corundum (aluminium oxide), H_i-F_O complex, charge +1, spin 1/2, about C1 symmetry, nucleus: F with 4 Al at 1.93 to 2.20 Å and 1 H at 2.01 Å, part of the defect, 2.01 Å from the atom with the most spin by HSE06 (remark: this charge is never the stable one; in a test radical the isotropic part was over 25% off the all-electron value) => ¹⁹F principal hyperfine coupling constant (smallest in magnitude) 251 MHz, ¹⁹F hyperfine A-tensor eigenvalue with the second-largest absolute value 251 MHz, principal value of A(¹⁹F) with the largest magnitude 431 MHz, core-electron contribution A1c to the ¹⁹F Fermi contact term -34.7 MHz
indium gallium zinc oxide [No. 10], F_i-Mg_Zn complex, Ga and Zn ordered in rows, charge 0, spin 1/2, about C1 symmetry, nucleus: F with 1 Ga at 1.85 Å and 1 Mg at 1.88 Å, part of the defect, 2.26 Å from the atom with the most spin by HSE06 (remark: a lower, rearranged state exists; in a test radical the isotropic part was over 25% off the all-electron value) => ¹⁹F principal hyperfine coupling constant (smallest in magnitude) 0.55 MHz, ¹⁹F hyperfine A-tensor eigenvalue with the second-largest absolute value 0.88 MHz, principal value of A(¹⁹F) with the largest magnitude 199 MHz, core-electron contribution A1c to the ¹⁹F Fermi contact term -43.9 MHz
4H-carborundum [No. 186], point defect F_C, 4H polytype, charge +2, spin 1/2, on the quasi-cubic site of C, about Cs symmetry, nucleus: F with 2 Si at 1.87 to 1.90 Å, part of the defect, 2.5 Å from the atom with the most spin by HSE06 (remark: this charge is never the stable one; in a test radical the isotropic part was over 25% off the all-electron value) => ¹⁹F principal hyperfine coupling constant (smallest in magnitude) 1867 MHz, ¹⁹F hyperfine A-tensor eigenvalue with the second-largest absolute value 1872 MHz, principal value of A(¹⁹F) with the largest magnitude 2027 MHz, core-electron contribution A1c to the ¹⁹F Fermi contact term 10.3 MHz
β-Ga2O3 [C2/m], F on O's site next to a vacancy of Ga, charge +1, spin 3/2, on the Ga site with 4 O at a mean 1.84 Å and the O site with 3 Ga at a mean 1.91 Å, about Cs symmetry, nucleus: F with 2 Ga at 1.96 Å, part of the defect, 3.06 Å from the atom with the most spin by HSE06 (remark: the ground state is unsure; in a test radical the isotropic part was over 25% off the all-electron value) => ¹⁹F principal hyperfine coupling constant (smallest in magnitude) -2.19 MHz, ¹⁹F hyperfine A-tensor eigenvalue with the second-largest absolute value -2.58 MHz, principal value of A(¹⁹F) with the largest magnitude 5.01 MHz, core-electron contribution A1c to the ¹⁹F Fermi contact term -1.26 MHz
diamond cubic elemental silicon, F_i-Pt_Si complex, charge 0, spin 1/2, about Cs symmetry, nucleus: F with 2 Si at 1.72 to 1.85 Å, part of the defect, 3.04 Å from the atom with the most spin by HSE06 (remark: sensitive to the k-mesh; rough, as it's sensitive to the k-mesh; in a test radical the isotropic part was over 25% off the all-electron value) => ¹⁹F principal hyperfine coupling constant (smallest in magnitude) -23.4 MHz, ¹⁹F hyperfine A-tensor eigenvalue with the second-largest absolute value -24.7 MHz, principal value of A(¹⁹F) with the largest magnitude -25.0 MHz, core-electron contribution A1c to the ¹⁹F Fermi contact term -0.19 MHz
monoclinic HfO2 [P21/c], F on O's site, charge 0, spin 1/2, on the O site with 3 Hf at a mean 2.08 Å, about C1 symmetry, nucleus: F with 3 Hf at 2.18 to 2.26 Å and 1 O at 2.48 Å, part of the defect, 2.21 Å from the atom with the most spin by HSE06 (remark: in a test radical the isotropic part was over 25% off the all-electron value) => ¹⁹F principal hyperfine coupling constant (smallest in magnitude) 6.12 MHz, ¹⁹F hyperfine A-tensor eigenvalue with the second-largest absolute value 7.47 MHz, principal value of A(¹⁹F) with the largest magnitude 22.0 MHz, core-electron contribution A1c to the ¹⁹F Fermi contact term -1.71 MHz
α-quartz SiO2 [P3221], C on Si's site next to F on O's site, charge 0, spin 1/2, about C1 symmetry, nucleus: F with 1 Si at 1.58 Å, part of the defect, 2.85 Å from the atom with the most spin by HSE06 (remark: in a test radical the isotropic part was over 25% off the all-electron value) => ¹⁹F principal hyperfine coupling constant (smallest in magnitude) 17.8 MHz, ¹⁹F hyperfine A-tensor eigenvalue with the second-largest absolute value 18.1 MHz, principal value of A(¹⁹F) with the largest magnitude 24.9 MHz, core-electron contribution A1c to the ¹⁹F Fermi contact term 0.29 MHz
sinoite (disilicon dinitride oxide), H_i-F_O complex, charge -1, spin 1/2, about Cs symmetry, nucleus: F with 2 Si at 1.90 to 1.94 Å, part of the defect, 1.9 Å from the atom with the most spin by HSE06 (remark: this charge is never the stable one; in a test radical the isotropic part was over 25% off the all-electron value) => ¹⁹F principal hyperfine coupling constant (smallest in magnitude) 154 MHz, ¹⁹F hyperfine A-tensor eigenvalue with the second-largest absolute value 162 MHz, principal value of A(¹⁹F) with the largest magnitude 547 MHz, core-electron contribution A1c to the ¹⁹F Fermi contact term -83.6 MHz